DFT results

Formula; System; Theory; Quadrupole coupling eQVzz/h of ¹¹⁵In [MHz]; Net spin on the atom (in its Voronoi cell) [electrons]
c-indium oxide; Mo_{In}–O_{i} complex, charge 0, spin 1/2, on the In site with 6 O at a mean 2.19 Å, about C1 symmetry, nucleus: In with 7 O at 2.14 to 2.30 Å, 3.52 Å from the atom with the most spin; DD-PBE0 on HSE06 geometries; 130; 0.005